Simulation summary

AlSe [C2/m] by MACE-MPA-0+D3(BJ) (machine-learned potential) → volume 25.7 Å³/atom
trigonal Cd₂MgS₃ (cadmium magnesium sulfide) [P3m1], (112̄0) face, t_film = 6.1 Å by DFT-PBEsol → mean distance to the nearest neighbour 2.434 Å, distance between the film's outermost nuclei 4.431 Å, shortest distance between two atoms 2.374 Å